DFT results

formula; space group; theory; shear sound speed (polycrystalline) [km s⁻¹]; Debye temperature from elastic constants [K]
LaYV2O8; I-4m2; PET-OMAD-S (machine-learned potential); 3.124; 430.5